We ran r²SCAN on Nb₂B₃(151) surface [Cmcm] and found that its vacuum work function is 3.9 eV.

When LaBi₆SbS₁₂ [P2₁/m] is calculated with optB88-vdW, the ΔE_f is -0.7 eV atom⁻¹.

When Hf₃CO₄ [R3̄m] is calculated with r²SCAN, the bulk elastic modulus is 254 GPa.

We ran r²SCAN on Ni₈IrAl₈Si₂ [R3m] and found that its volume per atom is 12 Å³ per atom.

We ran HSE06 on Zn3Ga4Al3Ge3N13 [P63] and found that its calculated bandgap is 3.3 eV.

We ran r²SCAN on Sc2Nb3Si4 [P21/c] and found that its shear modulus G is 103 GPa and its modulus of elasticity is 254 GPa.

When the (010) surface of LuF3 [Pnma] is calculated with r²SCAN, the γ_surf is 0.6 J m-2.

We ran r²SCAN on Cu₂Ir₁₃O₃₀ [Pm] and found that its bulk elastic modulus is 159 GPa.

When W₃Mo [Cmcm] is calculated with r²SCAN, the bulk elastic modulus is 309 GPa.

When the (100) surface of HoWO4Br [P-1] is calculated with r²SCAN (remark: perhaps lowered by a distortion), the γ_surf is 0.7 J m-2.

We ran r²SCAN on NiTi₇O₁₆ [P1̄] and found that its total magnetic moment per atom is 0.0 μB/atom.

When alpha-Zr is calculated with r²SCAN, the total magnetic moment per atom is 0.0 μB/atom.

When ZnAlSe₂ [P3̄m1] is calculated with r²SCAN+rVV10, the ΔE_f is -0.8 eV atom⁻¹.

When LaW₆N₉ [P6̄2m] is calculated with r²SCAN, the total magnetic moment per atom is 0.0 μB/atom.

When SrCa₃N₂F₂ [R3̄m] is calculated with HSE06, the volume per atom is 16 Å³ per atom.

We ran r²SCAN+U on AgV₂O₆ [P1̄] and found that its shear modulus G is 46 GPa and its modulus of elasticity is 120 GPa.